Simulation summary

Task: estimate the r²SCAN on HSE06 geometries result for the (Si_B–V_N) defect complex in zinc blende boron nitride (charge -1, spin 1/2, about C1 symmetry, nucleus: B with 3 N at 1.54 to 1.56 Å and 1 Si at 2.14 Å, with the most spin).
Answer: C_Q(¹¹B) 0.44 MHz and integrated spin magnetization in the atom's Voronoi volume 0.380 electrons